{"compound": "gas-phase reaction GaBr3(py) → GaBr3 + pyridine", "system": "py: pyridine", "method": "a collision-limit estimate on ωB97M(2)//PBE0-D3(BJ)", "remark": "not checked against measurements", "upper-limit estimate of log10(k∞ / s⁻¹) at T = 200 °C": 2.9, "upper-limit estimate of log10(k∞ / s⁻¹) at T = 300 °C": 5.6, "upper-limit estimate of log10(k∞ / s⁻¹) at T = 400 °C": 7.5}
{"compound": "gas-phase reaction [InMe2(NEt2)]2 → 2 InMe2(NEt2)", "method": "a collision-limit estimate on ωB97M-V//PBE0-D3(BJ)", "remark": "not checked against measurements", "upper-limit estimate of log10(k∞ / s⁻¹) at T = 200 °C": -2.2, "upper-limit estimate of log10(k∞ / s⁻¹) at T = 300 °C": 1.7}
{"compound": "gas-phase reaction SnCl3(OAc) → SnCl3 + OAc", "method": "a collision-limit estimate on CCSD(T)//PBE0-D3(BJ)", "remark": "not checked against measurements; the program warned about an electronic state", "upper-limit estimate of log10(k∞ / s⁻¹) at T = 200 °C": -20.5, "upper-limit estimate of log10(k∞ / s⁻¹) at T = 300 °C": -13.5, "upper-limit estimate of log10(k∞ / s⁻¹) at T = 400 °C": -8.6}
{"compound": "gas-phase reaction Ti(NMe2)(OMe)3 → Ti(OMe)3 + NMe2", "method": "a collision-limit estimate on PBE0-D3(BJ)", "remark": "not checked against measurements", "upper-limit estimate of log10(k∞ / s⁻¹) at T = 200 °C": -10.7, "upper-limit estimate of log10(k∞ / s⁻¹) at T = 300 °C": -5.4, "upper-limit estimate of log10(k∞ / s⁻¹) at T = 400 °C": -1.6}